Simulation summary

formula & space group & case & functional & remark & formation energy [eV] \\
\hline
TaNb3O10 & P1 & neutral Ta-on-Nb antisite (site 3 of 3), 28-atom cell, from the pure elements & HSE06 & doubtful & -0.6 \\
AgCu$_2$Al$_5$ & Cm, monoclinic & neutral copper vacancy (next to 7 Al and 5 Cu), 24-atom cell, μ$_i$ = μ$_i$(pure element) & PBEsol & - & 1.0 \\
Ba$_2$AgZn$_3$In$_4$ & P-4m2, tetragonal & neutral antisite indium on the zinc sublattice (5-fold site), 30-atom cell, μ$_i$ = μ$_i$(pure element) & r²SCAN & - & -0.4 \\
Ti$_3$CrN$_4$ & R-3m, rhombohedral & neutral chromium vacancy, 32-atom cell, μ$_i$ = μ$_i$(pure element) & PBEsol & - & 1.2 \\
layered antiperovskite Li$_7$O$_2$Br$_3$ & I4/mmm, tetragonal & neutral bromine vacancy (12-fold site), 24-atom cell, μ$_i$ = μ$_i$(pure element) & MACE-MPA-0 (machine-learned potential) & - & 3.4 \\
HfZrZn2 & P4/mmm & neutral Hf vacancy, 32-atom cell, from the pure elements & PBEsol & - & 2.2 \\
ordered HfS$_{1.5}$Te$_{0.5}$ & - & neutral hafnium vacancy (4-fold site) in a sheet, 36-atom cell, μ$_i$ = μ$_i$(pure element) & HSE06 & doubtful: it includes the strain energy of another functional's geometry & 6.6 \\
Cd4Zn4S5Te3 & P3m1 & neutral Te vacancy (next to 1 Cd and 3 Zn), 48-atom cell, from the pure elements & AM05 & doubtful: it includes the strain energy of another functional's geometry & 3.0 \\